Computed values

hexagonal SeTe₃W₂ (P6̄m2), 0% unlike-species pairs, P3m1 ordering by PET-OMat-S (machine-learned potential) (remark: doubtful: it includes the strain energy of another functional's geometry) => energy relative to the P3m1 order with 7% unlike pairs 0.978 meV/atom